Simulation summary

crystal, system, theory, remark, result
pristine TiN(100), "reaction Co(CO)3(NO) → O* + C3CoNO3* at a full inhibitor layer of aniline (bound by aniline → C6H6N* + ½ H2; 4.5 per nm²), less one molecule per cell,, surface cell area 1.78 nm², p = 10 Pa", transition-state theory on r²SCAN+rVV10, "not checked against measurements; from a constrained structure, not a true saddle; the top may be a constrained point on the way into the layer; with estimated vibrations", "lg(r_net / s⁻¹) per site, competing pathways excluded, T = 150 °C 1.8; lg(r_net / s⁻¹) per site, competing pathways excluded, T = 250 °C 1.1; lg(r_net / s⁻¹) per site, competing pathways excluded, T = 350 °C 0.4"
bare Cu(111) slab, "reaction [C6H6N]* + Hf(OiPr)4 → OiPr* + [C6H6N]Hf(OiPr)3 (Hf(OiPr)4 = tetraisopropoxohafnium) at a full inhibitor layer of aniline (bound by aniline → C6H6N* + ½ H2; 5.4 per nm²), surface cell area 1.48 nm², p = 10 Pa", transition-state theory on optB88-vdW//r²SCAN+rVV10, "not checked against measurements; a surface atom is drawn up, over an unknown barrier; an inhibitor lifts off the surface, over an unknown barrier; an unconfirmed saddle; the product can fall back, so it assumes a further step that takes 1 s; with estimated vibrations", "lg(r_net / s⁻¹) per site, competing pathways excluded, T = 150 °C -16.3; lg(r_net / s⁻¹) per site, competing pathways excluded, T = 250 °C -16.4"
β-Si3N4(0001) covered with Cl (6.0 nm⁻²) and NH (6.0 nm⁻²), "reaction Cl* + HfCp(NMe2)3 → NMe2* + Hf(C5H5)Cl(NMe2)2 (HfCp(NMe2)3 = (cyclopentadienyl)tris(dimethylamido)hafnium), surface cell area 1.50 nm², p = 10 Pa", transition-state theory on r²SCAN+rVV10, this method missed its lab check on sticking probabilities, "lg(r_net / s⁻¹) per site, competing pathways excluded, T = 150 °C -32.8; lg(r_net / s⁻¹) per site, competing pathways excluded, T = 250 °C -27.7; lg(r_net / s⁻¹) per site, competing pathways excluded, T = 350 °C -24.3; lg(r_net / s⁻¹) per site, competing pathways excluded, T = 450 °C -21.8"
methylated amorphous SiO2 with 2.8 Si-CH3/nm² and 1.4 OH/nm² (model of SiOCH), "reaction C3H9Si* + HNMe2 → C5H15NSi + H* (HNMe2 = dimethylamine) at a full inhibitor layer of (dimethylamino)trimethylsilane (bound by SiMe3(NMe2) + H* → SiC3H9* + C2H7N; 0.7 per nm²), surface cell area 1.45 nm², p = 10 Pa", transition-state theory on rev-vdW-DF2//r²SCAN+rVV10, r2SCAN+rVV10 missed its lab check on layers' densities and losses; a higher saddle may lie on the way; one patch of a glass that a learned potential made; the slab may have a lower form, "lg(r_net / s⁻¹) per site, competing pathways excluded, T = 150 °C -10.0; lg(r_net / s⁻¹) per site, competing pathways excluded, T = 250 °C -8.3; lg(r_net / s⁻¹) per site, competing pathways excluded, T = 350 °C -7.1; lg(r_net / s⁻¹) per site, competing pathways excluded, T = 450 °C -6.2"